Br5Fr4Rb(010) (Immm), 7.3 Å thick
functional: PBEsol
conduction band minimum below the vacuum level: 1.6 eV

Sr2Mg5Si3 (P4mm), neutral Si vacancy (site 2 of 3), 30-atom cell
functional: PBEsol
average DOS within approximately ±0.4 eV of the Fermi level: 0.300 states/eV per atom

AuTlBr4 (C2/m), sheet, 3 layers
functional: r2SCAN+rVV10
ionization energy: 6.9 eV

CoOsF6 (R-3)
functional: PBEsol
largest local spin magnetic moment μ_spin: 2.566 μB

BaSnTi2O6 (P4mm), N substituting for O (site 4 of 4), 1 in 24
functional: HSE06
substitution energy E_sub: 4.9 eV

Ga2La2NiPd3 (P3m1)
functional: HSE06
average DOS within approximately ±0.4 eV of the Fermi level: 0.475 states/eV per atom

Ca2CrN3 (P-1)
functional: HSE06
calculated minimum direct band gap: 2.171 eV

FH3N4Zn8 (C222)
functional: r2SCANh
calculated bandgap energy: 2.0 eV

AsAuBaPtSb (P4/nmm)
functional: r²SCAN
theoretical density: 10.18 g/cm³
average nearest-neighbor distance: 2.786 Å
lattice constant a: 4.757 Å
c-axis lattice parameter: 10.47 Å
mean interatomic distance between arsenic and its 5 nearest neighbouring atoms: 2.719 Å

Ag2AlS4Tl (I-4), indium-on-aluminum substitution (In_Al), 1 of 4 replaced
functional: DD-RSH-CAM
remark: doubtful
calculated largest gap near E_F: 1.534 eV

HgS(100) (Pmmn), 6.3 Å thick
functional: PET-OMat-S (machine-learned potential)
specific surface energy: 0.2 J/m2

TiTaNi2Si2 (Amm2), (010) surface, 5.9 Å film
functional: HSE06
remark: doubtful: it includes the strain energy of another functional's geometry
specific surface energy: 2.2 J/m2